First-principles data

With HISS+SOC, we obtain for CuPt in P4/nmm (lattice parameters set to PtAu values) a mean density of states in a window of roughly ±0.2 eV centred on E_F of 0.411 states/eV per atom and an average band velocity magnitude at E_F of 7.387 10⁵ m/s.

Calculations on GaInAs2 in Cm with r²SCAN (remark: without LO-TO splitting) yield a highest-frequency Γ mode without LO–TO splitting of 249 cm⁻¹.

Calculations on In2BaTe4 in P4/nbm with r²SCAN (remark: doubtful) yield an electron band mass of 0.27 mₑ.

Calculations on Al3InB2Sb6 in P3m1 with r²SCAN yield a ΔE_f of 0.13 eV/atom.